Computed values

formula	space group	case	method	remark	result	expt.
Fe4As4Te3Se	P1	-	r²SCAN	doubtful	electron effective mass 1.26 m0	-
RhCo4	R-3m	(10-11) surface plane, 6.6 Å thick film	r²SCAN	-	surface energy σ 2.44 J m⁻²	-
CaBi2HfO6	R3	Bi-site Sb (Sb_Bi) (site 2 of 2), site fraction 1/6	GGA-PBEsol	-	substitutional energy 0.15 eV	-
ilmenite-type SnTiO3	-	nanosheet, 1-layer	r2SCAN+rVV10	-	enthalpy of formation -2.56 eV per atom	-
Fe5CoPd3Pt	Pmm2	-	EAM (force field)	-	bulk modulus K 171 GPa	-
Cu3Au-type TaIr3	-	(311) surface plane, 7.0 Å thick film	HSE	-	E_vac − E_F 4.63 eV	-
Ti2Nb3N5	C2/m	-	HSE	doubtful: it includes the strain energy of another functional's geometry	enthalpy of formation -1.37 eV per atom	-
La2STe2	Cmc21	Te-site Bi (Bi_Te) (10-fold site), site fraction 1/12	HSE	-	substitutional energy 2.36 eV	-
Mg2Ta2Ir3	R-3m	Ir-site Ag (Ag_Ir) (11-fold site), site fraction 1/12	HSE	-	average DOS within approximately ±0.4 eV of the Fermi level 0.237 states/eV per atom	-
RbCl	R3m	S substituting for Cl (site 2 of 2), 1 in 14	r2SCAN+D4	-	calculated largest energy gap near the Fermi level 3.129 eV; calculated gap between the highest occupied and lowest unoccupied levels 1.083 eV	undoped RbCl (NaCl structure, Fm-3m): band gap 8.5 eV
MgGa2Se2Te2	P1	-	GLLB-SC	-	electron effective mass 0.21 m0	-
gadolinium sesquitelluride	Pnma	(100) surface plane, 11.9 Å thick film	LDA+U	-	max. atomic spin moment m_s 6.909 Bohr magnetons	-
SrS2O	Aea2	-	SevenNet-0 (machine-learned potential)	-	enthalpy of formation -1.08 eV per atom	-
Hf3Nb4C2N5	Cm	neutral Hf vacancy (V_Hf) (site 2 of 3), 42-atom simulation cell, with respect to the elemental phases	r2SCAN+SOC	doubtful: it includes the strain energy of another functional's geometry	defect formation enthalpy ΔH_f 3.05 eV	-
Mo2Rh2Pt5	C2/m	(100) surface plane, 8.2 Å thick film	TASK	doubtful: the k-mesh, or the interpolation on it, may be too coarse	average DOS within approximately ±0.2 eV of the Fermi level 0.808 states/eV per atom	-
Y8SiAs4S3	R-3m	neutral As vacancy (V_As) (site 1 of 2), 32-atom simulation cell, with respect to the elemental phases	r²SCAN	-	defect formation enthalpy ΔH_f 4.09 eV	-
Nb2PdSi2	P4/mbm	Nb-site Ti (Ti_Nb), site fraction 1/12	GGA-PBEsol	-	substitutional energy -0.51 eV	-
ZrSe2Cl2	C2/m	sheet, 2 layers	HSE06+D3	-	cleaving energy 0.19 J m⁻²	-
In4GeS3	I4/mmm	-	GGA-PBEsol	doubtful	average DOS within approximately ±0.4 eV of the Fermi level 0.253 states/eV per atom	-
AgBi2SbTe4	I4/mmm	-	r²SCAN	-	enthalpy of formation -0.06 eV per atom	-
SrBi2O6	P-31m	Co substituting for Bi, 1 in 6	PBEsol+SOC	-	calculated gap between the highest occupied and lowest unoccupied levels 0.035 eV	-
B3N2P	C222	-	DD-r2SCANH	-	calculated largest energy gap near the Fermi level 2.687 eV; calculated gap between the highest occupied and lowest unoccupied levels 2.687 eV	-
TaMoRu2Ni2Si6	Cm	-	r²SCAN	-	V/N 14.9 Å³ per atom	-
NiAs-type cobalt monoantimonide	-	Sb-site Bi (Bi_Sb), site fraction 1/16	LDA	doubtful: it includes the strain energy of another functional's geometry	substitutional energy 0.84 eV	-